r²SCAN+D3(BJ) predicts that Bi2Sb2Se3Te3 [R-3m] (R-3m order with 20% unlike pairs) has a volume per atom of 30.8 Å^3/atom.